First-principles data

hexagonal LaIr$_3$Ge$_2$ (10-10) (P6/mmm, No. 191), top layer half a plane of Ir, then Ge by r2SCAN -> isotropic surface stress f (tensile positive) 1.8 N/m